First-principles data

Task: estimate the HSE06 result for TlMg2OsO6 (R3).
Answer: calculated smallest direct band-gap energy E_g,dir 2.27 eV, crystal density 7.92 g/cm³ and formation energy ΔE_cp relative to the most competing phases 21 meV/atom

Q: What does r²SCAN give for Na4WSe4S (P-1)?
A: The calculated smallest direct band-gap energy E_g,dir is 1.14 eV.

Q: What does r2SCAN+U give for VAsO3 (Pnma)?
A: The calculated smallest direct band-gap energy E_g,dir is 0.70 eV.

Q: What does r2SCAN0 give for CaB4O7 (Pmn2_1)?
A: The calculated smallest direct band-gap energy E_g,dir is 10.21 eV, the crystal density is 3.41 g/cm³ and the formation energy ΔE_cp relative to the most competing phases is -5 meV/atom.

Q: What does HSE06 give for wurtzite-derived Mg2SbN3?
A: The calculated smallest direct band-gap energy E_g,dir is 2.73 eV.

Task: estimate the r²SCAN result for SrGa2S4 (Cccm).
Answer: calculated smallest direct band-gap energy E_g,dir 3.22 eV

Task: estimate the r²SCAN result for HfMo2O5 (C2/m).
Answer: calculated smallest direct band-gap energy E_g,dir 0.96 eV

Q: What does r²SCAN give for CuAl3O6 (Pc)?
A: The calculated smallest direct band-gap energy E_g,dir is 1.23 eV.

Task: estimate the r²SCAN result for CoFeNb2Te4 (P3m1).
Answer: calculated smallest direct band-gap energy E_g,dir 0.30 eV and calculated E_g (with SOC) 0.09 eV

Q: What does HSE06 give for LiMnP (Pbam)?
A: The calculated smallest direct band-gap energy E_g,dir is 1.24 eV.

Q: What does r2SCAN+U give for SrCa5Mn2As2F10 (R-3m)?
A: The calculated smallest direct band-gap energy E_g,dir is 1.30 eV.

Q: What does r²SCAN give for Y3WN5 (R-3m)?
A: The calculated smallest direct band-gap energy E_g,dir is 1.27 eV.

Q: What does r²SCAN give for Cu5GaO4 (P-3m1) (spin-restricted)?
A: The calculated smallest direct band-gap energy E_g,dir is 0.34 eV.

Q: What does r2SCAN+rVV10 give for Al2SnAs2 (P3)?
A: The calculated smallest direct band-gap energy E_g,dir is 0.33 eV.

Q: What does HSE06 give for Ba4TiIr2O12 (R-3m)?
A: The calculated smallest direct band-gap energy E_g,dir is 1.89 eV.

Task: estimate the HSE06 result for Li2Tc4O9 (P-3c1).
Answer: calculated smallest direct band-gap energy E_g,dir 2.83 eV